[r²SCAN on HSE06 geometries] 4H-carborundum (space group P6_3mc), O–P defect pair (O_i–P_C), 4H polytype, charge 0, spin 1/2, on the quasi-cubic site of C, about C1 symmetry, nucleus: Si with 4 C at 1.91 to 1.93 Å, 3.18 Å from the atom with the most spin (remark: this charge is never the stable one; probably depends on the cell's size; sensitive to the k-mesh; the isotropic part lacks core polarization): ²⁹Si isotropic hyperfine coupling constant = -49.0 MHz, silicon-29 dipolar hyperfine coupling constant (A∥ − A_iso)/2 = -0.51 MHz